Formula	Space group	Case	Method	WF [eV]
Sc-Ru-Al compound Sc2RuAl3	P6_3/mmc	(21-30) surface	PBEsol	3.82
Zr-Pd-Bi compound ZrPd6Bi	P4/mmm	(112) surface	r2SCAN	4.59